First-principles data

crystal & system & theory & Cl-Ti separation at the saddle point (bond formed in the reaction) [Å] & Si-F separation at the saddle point (bond formed in the reaction) [Å] & interatomic Si-Cl distance in the activated complex (bond cleaved by the reaction) [Å] & interatomic F-Ti distance in the activated complex (bond cleaved by the reaction) [Å] & lower bound on the barrier's imaginary frequency along the reaction coordinate at the transition state [1/cm] \\
\hline
fluorinated anatase TiO2(101), with 10.3 F per nm² & ligand transfer F* + SiCl4 → Cl* + SiFCl3, which hands Cl to a top Ti atom (originally bonded to 4 O and 2 F), 1.16 nm² surface cell & r²SCAN+rVV10 & 2.52 & 1.79 & 2.30 & 2.06 & 64 \\